DFT results

When p-type conduction in alpha-Zr2N2S is calculated with HSE06 + spin-orbit coupling, the Seebeck coefficient at 600 K (doping 1e+18 per cm³) is 491 μV/K, the Seebeck coefficient at 600 K (doping 1e+19 per cm³) is 297 μV/K, the Seebeck coefficient at 600 K (doping 1e+20 per cm³) is 130 μV/K and the Seebeck coefficient at 600 K (doping 1e+21 per cm³) is 50 μV/K.